Computed values

r2SCAN run on monoclinic O2Zr [P21/c, monoclinic], O–Ta complex (O_i–Ta_Zr), charge -1 (remark: such values missed their lab check, which had only other elements) finished: initial-state ΔBE(Zr 3d) vs. defect-free crystal (single atom at r = 2.6 Å from defect center) = -0.15 eV, initial-state ΔBE(Zr 3d) vs. defect-free crystal (single atom at r = 2.7 Å from defect center) = 0.13 eV